Within r2SCAN+rVV10, cubic N$_3$OY$_4$ (Pm$\bar{3}$m, #221) is found to have a total magnetic moment per atom of 0.0 μ_B/atom.
triclinic I$_{14}$Pb$_6$Pt (P$\bar{1}$, #2) was studied in rev-vdW-DF2, where its total magnetic moment per atom equals 0.0 μ_B/atom.
Within vdW-DF3-opt2, AsTeI (P63mc) is found to have a total magnetic moment per atom of 0.0 μ_B/atom.
tetragonal Ba$_2$Nb$_3$O$_{10}$Sr$_2$ (I4/mmm, #139) was studied in r2SCAN+rVV10, where its total magnetic moment per atom equals 0.0 μ_B/atom.
Within r2SCAN, cubic AlCoIr$_6$ (Fm$\bar{3}$m, #225) is found to have a total magnetic moment per atom of 0.0 μ_B/atom.
Ni2RuZnGa2 (P4/mmm) was studied in r2SCAN, where its total magnetic moment per atom equals 0.0 μ_B/atom.
Within r2SCAN, cubic O$_{12}$PbRb$_4$U$_3$ (Im$\bar{3}$m, #229) is found to have a total magnetic moment per atom of 0.0 μ_B/atom.
Within r2SCAN, tetragonal AlNdO$_4$Sr (I4mm, #107) (remark: 4f moments left out) is found to have a total magnetic moment per atom of 0.0 μ_B/atom.
Within r2SCAN, gunningite (ZnSO$_4$·H$_2$O) is found to have a total magnetic moment per atom of 0.0 μ_B/atom.
Within r2SCAN, orthorhombic Al$_6$Cu (Cmcm, #63) is found to have a total magnetic moment per atom of 0.0 μ_B/atom.
Within PBE, tetragonal BeIr$_2$ (I4/mcm, #140) is found to have a total magnetic moment per atom of 0.0 μ_B/atom.
Within r2SCAN+rVV10, orthorhombic AcPd (Cmcm, #63) is found to have a total magnetic moment per atom of 0.0 μ_B/atom.
Rb2B2As2O7 (R-3m) was studied in r2SCAN, where its total magnetic moment per atom equals 0.0 μ_B/atom.
half-Heusler MgPtSb was studied in r2SCAN, where its total magnetic moment per atom equals 0.0 μ_B/atom.
monoclinic Al$_6$C$_4$MgO$_4$Si (Pm, #6) was studied in r2SCAN, where its total magnetic moment per atom equals 0.0 μ_B/atom.
monoclinic AsFeP$_3$ (P2$_1$, #4) was studied in r2SCAN+rVV10, where its total magnetic moment per atom equals 0.0 μ_B/atom.
tetragonal AsMo$_2$TaW$_6$ (P4/nmm, #129) was studied in r2SCAN, where its total magnetic moment per atom equals 0.0 μ_B/atom.
Within vdW-DF3-opt2, hexagonal As$_4$BrO$_6$Tl (P6/mmm, #191) is found to have a total magnetic moment per atom of 0.0 μ_B/atom.
cubic BaBi$_3$ (Pm$\bar{3}$m, #221) was studied in r2SCAN+rVV10, where its total magnetic moment per atom equals 0.0 μ_B/atom.
Within HSE06+D3, ZrNBr (R-3m) is found to have a total magnetic moment per atom of 0.0 μ_B/atom.
thorianite (O$_2$Th) was studied in HSE06, where its total magnetic moment per atom equals 0.0 μ_B/atom.
Within PBE, cubic Ac$_3$Ba (Pm$\bar{3}$m, #221) is found to have a total magnetic moment per atom of 0.0 μ_B/atom.
Within r2SCAN+D4, rhombohedral CdCl$_2$ (R$\bar{3}$m, #166) is found to have a total magnetic moment per atom of 0.0 μ_B/atom.
KLi5O3 (P21/m) was studied in r2SCAN+rVV10, where its total magnetic moment per atom equals 0.0 μ_B/atom.
hexagonal OsPZr (P$\bar{6}$2m, #189) was studied in r2SCAN, where its total magnetic moment per atom equals 0.0 μ_B/atom.
NbO2(NO3) (P21/m) was studied in r2SCAN+rVV10, where its total magnetic moment per atom equals 0.0 μ_B/atom.
Within r2SCAN, orthorhombic CaGePt (Pnma, #62) is found to have a total magnetic moment per atom of 0.0 μ_B/atom.
orthorhombic Ge$_2$KN$_3$ (Cmc2$_1$, #36) was studied in r2SCAN, where its total magnetic moment per atom equals 0.0 μ_B/atom.
KSc2F7 (Cmmm) was studied in r2SCAN, where its total magnetic moment per atom equals 0.0 μ_B/atom.
cubic Cl$_2$Pb (Fm$\bar{3}$m, #225) was studied in r2SCAN+rVV10, where its total magnetic moment per atom equals 0.0 μ_B/atom.
orthorhombic AlBaCaPo$_5$Y (Cmc2$_1$, #36) was studied in r2SCAN+rVV10, where its total magnetic moment per atom equals 0.0 μ_B/atom.
Within vdW-DF3-opt2, rhombohedral Ac$_2$BiBr$_2$ (R$\bar{3}$m, #166) is found to have a total magnetic moment per atom of 0.0 μ_B/atom.